crystal; symmetry; method; electron band mass [m0]
Ba2SrHfTi2O9; Cmmm; DFT-PBE; 0.71
Zn₆MoWN₈; Pm; GLLB-SC; 1.54